Task: estimate the RPBE on r²SCAN geometries result for Mg migration by the vacancy mechanism in NiSi in Pnma (on Si's site, paired with a vacancy of Si, axes b < a < c) (remark: not checked against measurements).
Answer: impurity–vacancy binding energy (positive if attractive) -0.03 eV

Q: What does PBEsol on r²SCAN geometries give for Mo migration by the vacancy mechanism in RuAl in Pm-3m (on Al's site, paired with a vacancy of Al) (remark: not checked against measurements; the vacancy wasn't relaxed in its final electronic state)?
A: The impurity–vacancy binding energy (positive if attractive) is -0.01 eV.

Q: What does optB86b-vdW on r²SCAN geometries give for vacancy-mediated Si diffusion in Ni-Al compound NiAl in No. 221 (on Al's site, paired with a vacancy of Al) (remark: not checked against measurements)?
A: The impurity–vacancy binding energy (positive if attractive) is 0.10 eV.

Task: estimate the PBEsol on r²SCAN geometries result for vacancy-mediated Mn diffusion in tantalum silicide (TaSi2) in No. 180 (on Ta's site, paired with a vacancy of Ta) (remark: not checked against measurements).
Answer: impurity–vacancy binding energy (positive if attractive) 0.30 eV